DFT results

At the HSE06+SOC level, the InAs/In₀.₆₈₇₅Ga₀.₃₁₂₅As heterojunction, coherently strained to (001)-oriented InAs shows a conduction band discontinuity ΔEc (positive if higher in the second layer) of 0.009 eV, a valence band discontinuity ΔEv (positive if higher in the first layer) of -0.104 eV, a calculated band gap of the first layer of 0.300 eV and a calculated band gap of the second layer of 0.205 eV. At the HSE06+SOC level, the In₀.₁₈₇₅Ga₀.₈₁₂₅N/GaN heterojunction, coherently strained to (101̄0)-oriented ZnO shows a conduction band discontinuity ΔEc (positive if higher in the second layer) of 0.440 eV, a calculated band gap of the first layer of 2.436 eV and a calculated band gap of the second layer of 3.047 eV. At the HSE06+SOC level, GaSb/AlP0.1875Sb0.8125 on GaSb(001) shows a conduction band discontinuity ΔEc (positive if higher in the second layer) of 0.185 eV, a valence band discontinuity ΔEv (positive if higher in the first layer) of 0.534 eV, a calculated band gap of the first layer of 0.589 eV and a calculated band gap of the second layer of 1.307 eV. At the HSE06+SOC level, InAs0.75P0.25/InAs on InAs0.75P0.25(001) shows a conduction band discontinuity ΔEc (positive if higher in the second layer) of -0.115 eV, a valence band discontinuity ΔEv (positive if higher in the first layer) of -0.121 eV, a calculated band gap of the first layer of 0.544 eV and a calculated band gap of the second layer of 0.308 eV. At the HSE06+SOC level, the Cd₀.₂₅Mg₀.₇₅Se/InP heterojunction, coherently strained to (110)-oriented InP (remark: this method failed a lab check: barrier for electrons) shows a conduction band discontinuity ΔEc (positive if higher in the second layer) of -0.425 eV. According to HSE06+SOC, the GaN/Al₀.₇₅Ga₀.₂₅N heterojunction, coherently strained to (0001)-oriented GaN has a conduction band discontinuity ΔEc (positive if higher in the second layer) of 0.895 eV, a calculated band gap of the first layer of 3.223 eV and a calculated band gap of the second layer of 4.544 eV. According to HSE06+SOC, the GaP₀.₈₇₅Sb₀.₁₂₅/GaP heterojunction, coherently strained to (001)-oriented GaP has a conduction band discontinuity ΔEc (positive if higher in the second layer) of 0.108 eV, a valence band discontinuity ΔEv (positive if higher in the first layer) of 0.461 eV, a calculated band gap of the first layer of 1.650 eV and a calculated band gap of the second layer of 2.218 eV. At the HSE06+SOC level, the GaN/Al₀.₁₂₅Ga₀.₈₇₅N heterojunction, coherently strained to (101̄0)-oriented GaN shows a conduction band discontinuity ΔEc (positive if higher in the second layer) of 0.124 eV, a calculated band gap of the first layer of 3.222 eV and a calculated band gap of the second layer of 3.418 eV. At the HSE06+SOC level, the InP₀.₅₆₂₅Sb₀.₄₃₇₅/InAs heterojunction, coherently strained to (001)-oriented InAs shows a conduction band discontinuity ΔEc (positive if higher in the second layer) of -0.468 eV, a valence band discontinuity ΔEv (positive if higher in the first layer) of 0.255 eV, a calculated band gap of the first layer of 0.513 eV and a calculated band gap of the second layer of 0.300 eV. According to a dielectric-dependent hybrid+SOC, the SrTiO₃/CaSnO₃ heterojunction, coherently strained to (001)-oriented CaSnO₃ (remark: this method failed a lab check: barrier for electrons) has a conduction band discontinuity ΔEc (positive if higher in the second layer) of 0.526 eV. According to HSE06+SOC, the In₀.₁₈₇₅Al₀.₈₁₂₅P/In₀.₇₅Al₀.₂₅P heterojunction, coherently strained to (001)-oriented GaAs has a conduction band discontinuity ΔEc (positive if higher in the second layer) of 0.281 eV, a valence band discontinuity ΔEv (positive if higher in the first layer) of -0.318 eV, a calculated band gap of the first layer of 2.039 eV and a calculated band gap of the second layer of 2.002 eV. According to HSE06+SOC, MgS/In0.375Ga0.625As0.25P0.75 on GaAs(110) (remark: this method failed a lab check: barrier for electrons) has a conduction band discontinuity ΔEc (positive if higher in the second layer) of -0.523 eV. At the a dielectric-dependent hybrid+SOC level, the BaHf₀.₇₅Ti₀.₂₅O₃/SrSnO₃ heterojunction, coherently strained to (001)-oriented BaHf₀.₇₅Ti₀.₂₅O₃ (remark: this method failed a lab check: barrier for electrons) shows a conduction band discontinuity ΔEc (positive if higher in the second layer) of -0.864 eV. At the HSE06+SOC level, the GaAs/In₀.₀₆₂₅Al₀.₆₂₅Ga₀.₃₁₂₅As heterojunction, coherently strained to (110)-oriented GaAs shows a conduction band discontinuity ΔEc (positive if higher in the second layer) of 0.254 eV, a valence band discontinuity ΔEv (positive if higher in the first layer) of 0.311 eV, a calculated band gap of the first layer of 1.304 eV and a calculated band gap of the second layer of 1.870 eV. According to a dielectric-dependent hybrid+SOC, the La₀.₅Bi₀.₅Al₀.₇₅In₀.₂₅O₃/K₀.₅Ag₀.₅SbO₃ heterojunction, coherently strained to (001)-oriented K₀.₅Ag₀.₅SbO₃ (remark: this method failed a lab check: barrier for electrons) has a conduction band discontinuity ΔEc (positive if higher in the second layer) of -3.109 eV. According to HSE06+SOC, the Al₀.₆₈₇₅Ga₀.₃₁₂₅N/Al₀.₀₆₂₅Ga₀.₉₃₇₅N heterojunction, coherently strained to (0001)-oriented GaN has a conduction band discontinuity ΔEc (positive if higher in the second layer) of -0.744 eV, a calculated band gap of the first layer of 4.447 eV and a calculated band gap of the second layer of 3.346 eV. At the HSE06+SOC level, the AlAs₀.₁₂₅Sb₀.₈₇₅/Al₀.₃₁₂₅Ga₀.₆₈₇₅Sb heterojunction, coherently strained to (001)-oriented GaSb shows a conduction band discontinuity ΔEc (positive if higher in the second layer) of -0.148 eV, a valence band discontinuity ΔEv (positive if higher in the first layer) of -0.376 eV, a calculated band gap of the first layer of 1.508 eV and a calculated band gap of the second layer of 0.984 eV. At the HSE06+SOC level, Si0.875Sn0.125/Si0.09375Ge0.90625 on Si0.09375Ge0.90625(001) shows a conduction band discontinuity ΔEc (positive if higher in the second layer) of 0.476 eV, a valence band discontinuity ΔEv (positive if higher in the first layer) of -0.350 eV, a calculated band gap of the first layer of 0.685 eV and a calculated band gap of the second layer of 0.811 eV. In the lab, the interface of GaSb with AlSb shows a conduction band offset of 0.49 eV (AlSb's edge is the higher) and a valence band offset of 0.4 eV (in size). At the HSE06+SOC level, the GaSb/AlSb heterojunction, coherently strained to (001)-oriented AlSb shows a conduction band discontinuity ΔEc (positive if higher in the second layer) of 0.564 eV, a valence band discontinuity ΔEv (positive if higher in the first layer) of 0.513 eV, a calculated band gap of the first layer of 0.466 eV and a calculated band gap of the second layer of 1.543 eV. At the HSE06+SOC level, Mg0.1875Zn0.8125O/Cd0.25Zn0.75O on Cd0.25Zn0.75O(0001) shows a conduction band discontinuity ΔEc (positive if higher in the second layer) of -0.716 eV, a calculated band gap of the first layer of 2.867 eV and a calculated band gap of the second layer of 1.906 eV. According to HSE06+SOC, InP/In0.3125Al0.625Ga0.0625As on InP(001) has a conduction band discontinuity ΔEc (positive if higher in the second layer) of 0.389 eV, a valence band discontinuity ΔEv (positive if higher in the first layer) of -0.180 eV, a calculated band gap of the first layer of 1.384 eV and a calculated band gap of the second layer of 1.593 eV. At the HSE06+SOC level, the In₀.₁₂₅Ga₀.₈₇₅As₀.₈₇₅P₀.₁₂₅/AlAs₀.₈₇₅P₀.₁₂₅ heterojunction, coherently strained to (001)-oriented AlAs₀.₇₅P₀.₂₅ shows a conduction band discontinuity ΔEc (positive if higher in the second layer) of 0.053 eV, a valence band discontinuity ΔEv (positive if higher in the first layer) of 0.646 eV, a calculated band gap of the first layer of 1.253 eV and a calculated band gap of the second layer of 1.951 eV. According to HSE06+SOC, the Al₀.₃₇₅Ga₀.₆₂₅As₀.₆₂₅Sb₀.₃₇₅/In₀.₂₅Ga₀.₇₅As₀.₆₈₇₅Sb₀.₃₁₂₅ heterojunction, coherently strained to (001)-oriented InP has a conduction band discontinuity ΔEc (positive if higher in the second layer) of -0.502 eV, a valence band discontinuity ΔEv (positive if higher in the first layer) of -0.169 eV, a calculated band gap of the first layer of 1.221 eV and a calculated band gap of the second layer of 0.550 eV. At the HSE06+SOC level, In0.75Al0.25As/GaSb on GaSb(001) shows a conduction band discontinuity ΔEc (positive if higher in the second layer) of 0.573 eV, a valence band discontinuity ΔEv (positive if higher in the first layer) of -0.615 eV, a calculated band gap of the first layer of 0.631 eV and a calculated band gap of the second layer of 0.589 eV. According to HSE06+SOC, Al0.375Ga0.625Sb/AlSb on InAs(001) has a conduction band discontinuity ΔEc (positive if higher in the second layer) of 0.069 eV, a valence band discontinuity ΔEv (positive if higher in the first layer) of 0.286 eV, a calculated band gap of the first layer of 1.064 eV and a calculated band gap of the second layer of 1.419 eV. According to HSE06+SOC, the AlAs₀.₉₃₇₅Sb₀.₀₆₂₅/Al₀.₇₅Ga₀.₂₅As heterojunction, coherently strained to (001)-oriented GaAs has a conduction band discontinuity ΔEc (positive if higher in the second layer) of 0.164 eV, a valence band discontinuity ΔEv (positive if higher in the first layer) of 0.019 eV, a calculated band gap of the first layer of 1.778 eV and a calculated band gap of the second layer of 1.961 eV. According to HSE06+SOC, the AlP/Al₀.₆₈₇₅Ga₀.₃₁₂₅P heterojunction, coherently strained to (001)-oriented GaP has a conduction band discontinuity ΔEc (positive if higher in the second layer) of 0.182 eV, a valence band discontinuity ΔEv (positive if higher in the first layer) of -0.184 eV, a calculated band gap of the first layer of 2.204 eV and a calculated band gap of the second layer of 2.203 eV. At the a dielectric-dependent hybrid+SOC level, the PbSnO₃/SrZr₀.₇₅Ti₀.₂₅O₃ heterojunction, coherently strained to (001)-oriented PbSnO₃ (remark: this method failed a lab check: barrier for electrons) shows a conduction band discontinuity ΔEc (positive if higher in the second layer) of 0.851 eV. According to a dielectric-dependent hybrid+SOC, the PbZr₀.₇₅Sn₀.₂₅O₃/PbZrO₃ heterojunction, coherently strained to (001)-oriented PbZr₀.₇₅Sn₀.₂₅O₃ (remark: this method failed a lab check: barrier for electrons) has a conduction band discontinuity ΔEc (positive if higher in the second layer) of 0.102 eV. At the HSE06+SOC level, the Al₀.₉₃₇₅Ga₀.₀₆₂₅Sb/InAs heterojunction, coherently strained to (110)-oriented InAs shows a conduction band discontinuity ΔEc (positive if higher in the second layer) of -1.338 eV, a valence band discontinuity ΔEv (positive if higher in the first layer) of 0.293 eV, a calculated band gap of the first layer of 1.345 eV and a calculated band gap of the second layer of 0.300 eV. At the HSE06+SOC level, the GaAs/Al₀.₉₃₇₅Ga₀.₀₆₂₅As₀.₃₁₂₅P₀.₆₈₇₅ heterojunction, coherently strained to (001)-oriented GaAs shows a conduction band discontinuity ΔEc (positive if higher in the second layer) of -0.192 eV, a valence band discontinuity ΔEv (positive if higher in the first layer) of 0.764 eV, a calculated band gap of the first layer of 1.304 eV and a calculated band gap of the second layer of 1.877 eV. At the HSE06+SOC level, the Hg₀.₂₅Zn₀.₃₁₂₅Mg₀.₄₃₇₅S₀.₇₅Se₀.₂₅/Zn₀.₈₇₅Cd₀.₁₂₅S₀.₆₈₇₅Te₀.₃₁₂₅ heterojunction, coherently strained to (001)-oriented ZnSe shows a conduction band discontinuity ΔEc (positive if higher in the second layer) of 0.374 eV, a valence band discontinuity ΔEv (positive if higher in the first layer) of -0.812 eV, a calculated band gap of the first layer of 2.385 eV and a calculated band gap of the second layer of 1.947 eV.